rev-vdW-DF2//r2SCAN+rVV10 run on amorphous Al2O3 with 7.2 OH/nm², reaction O-H* + MoO2Cl2 → O-MoO2Cl* + HCl at a full inhibitor layer of methanethiol (bound by MeSH + OH* → CH3S* + H2O; 4.5 per nm²), less one molecule per cell,, 1.11 nm² cell (remark: not checked against measurements; an unconfirmed saddle; one patch of a glass that a learned potential made; the slab has a lower form) finished: transition-state energy (relative to the separated reactants) = 0.14 eV, activation barrier (from the adsorbed state) = 1.34 eV
harmonic transition-state theory on rev-vdW-DF2 run on reaction Rh(EtCp)(cod)* + O* → Rh(cyclo[CH2CH2CHCHCH2CHCHCH])(EtCp)* + OH* on Rh(211), cod: 1,5-cyclooctadiene (remark: this method missed its lab check on barriers) finished: log10 of the forward rate constant in s⁻¹ (200 °C, per site at unit coverages) = -2.6, log10 of the forward rate constant in s⁻¹ (300 °C, per site at unit coverages) = 0.3, log10 of the forward rate constant in s⁻¹ (400 °C, per site at unit coverages) = 2.3, log10 of the backward rate constant in s⁻¹ (300 °C, per site at unit coverages) = -10.0